First-principles data

| Crystal | Symmetry | Case | Functional | Result | measured |
|---|---|---|---|---|---|
| sodium magnesium trifluoride (NaMgF$_3$) | Cmcm | (131)-oriented surface | r2SCAN | surface energy 0.7 J/m² | - |
| NaNb$_2$Se$_4$ | P$\bar{3}$m1 | - | r2SCAN | density 5.73 g/cm³; cohesive energy 4.54 eV/atom; states at Fermi level 0.45 per eV per atom | - |
| O in Al43Ga3In2N48 | - | - | HSE (32% exact exchange) with Kumagai-Oba charge correction | (+/−) depth 0.223 eV; optical ionisation energy 1.83 eV | - |
| Th$_2$Zn$_4$Sb$_3$N$_2$ | I4/mmm | - | r2SCAN | density 7.90 g/cm³; cohesive energy 3.97 eV/atom; states at Fermi level 0.198 per eV per atom | - |
| dimerized surface (F-Si(O)-O-Si-H) | - | - | PBE | strain and crowding energy 0.60 eV per dimer | - |
| palladium homoepitaxy on the (100) surface at a growth temperature of 370 K and a growth rate of 0.02 ML/s | - | - | VASP (PBE) | terrace barrier 0.737 eV; descent barrier 0.901 eV; log10 of the islands per cm² 12.73; seed left bare at 1 ML 31.0 %; atoms swapped into the seed 0.0 % | - |
| Ba2PdO3 | Immm | - | HSE06 | theoretical band gap 1.7 eV | - |
| NaAlTe$_2$ | I$\bar{4}$2d | - | r2SCAN+rVV10 | density 3.82 g/cm³; energy above competing phases 7 meV/atom; cohesive energy 3.27 eV/atom | - |
| BN: monolayer hexagonal BN with 3 C added and 2 N removed, structure 4d976c | - | - | Our DFT code (PBEsol) | energy from the start -0.04 eV | - |
| ZrTeSe | C2/m | - | r2SCAN+rVV10 | energy of formation -1.2 eV per atom | - |
| Li$_2$PdGa | F$\bar{4}$3m | - | r2SCAN+rVV10 | density 5.78 g/cm³; energy above competing phases -22 meV/atom; cohesive energy 3.20 eV/atom; states at Fermi level 0.34 per eV per atom | - |
| CaIr$_2$B$_2$ | Fddd | - | r2SCAN | energy of formation -0.8 eV per atom | - |
| (110)-oriented LaIrGe surface | I4$_1$md | - | r2SCAN+rVV10 | surface energy 1.4 J/m² | - |
| (110)-oriented YAg surface | Pm$\bar{3}$m | - | PBE | surface energy 1.0 J/m² | - |
| chalcopyrite CuAlS2 | I-42d | - | r2SCAN | density 3.50 g/cm³; energy above competing phases -80 meV/atom; cohesive energy 4.32 eV/atom | density 3.45 g/cm³ |
| sodium-doped SnS with a dopant concentration of 10^19.5 cm⁻³, grown at 700 °C and anion share 1 | - | - | Our DFT code (r2SCAN) | log10 of the holes per cm³ 20.42; acceptor level 0.00141 eV; log10 of the compensating charge per cm³ 15.29; supersaturation -0.369 eV | - |